First-principles data

Compound; Symmetry; Method; Remark; Electron band mass [mₑ]
Mg2HgZn3Te6; P3m1, no. 156; MS0; -; 0.09
MgCdZn2Se2S2; C2; vdW-DF2; -; 0.12
YNbO4; P21/c, no. 14; MVS; doubtful; 0.72
ZrRhBi; F-43m; PBEsol; doubtful; 1.61